First-principles data

According to HISS, near-interface P_Si in SiO2/4H-SiC (polar faces) (0.8 Å from the SiO2/4H-SiC(0001) Si-face interface (interface 1), on the 4H-SiC side) (remark: one site in one model; the same calculation in HSE06 missed its lab check) has a defect level (+1/-1) above EV of 4H-SiC of 3.23 eV.